First-principles data

Formula; Space group; System; Theory; Remark; Seebeck coefficient at 600 K (doping 1e+18 per cm³) [μV/K]; Seebeck coefficient at 600 K (doping 1e+19 per cm³) [μV/K]; Seebeck coefficient at 600 K (doping 1e+20 per cm³) [μV/K]; Seebeck coefficient at 600 K (doping 1e+21 per cm³) [μV/K]
Rb2Cr2O7; C2/c; free holes; HSE06+SOC; The holes are so heavy that they may hop rather than move in bands, which the calculation assumes; 838; 640; 441; 243